Simulation summary

crystal & system & functional & remark & ⁶⁷Zn quadrupole coupling C_Q (eQV_zz/h) [MHz] \\
\hline
InGaZnO$_4$ (amorphous, quench rate = 3 K/ps) & Zn atom (bonded to 4 O at 1.96 to 2.13 Å), pristine structure from quench run 3 & LAK on r2SCAN geometries & such values missed their lab check; a learned potential made the glass & 27.1 \\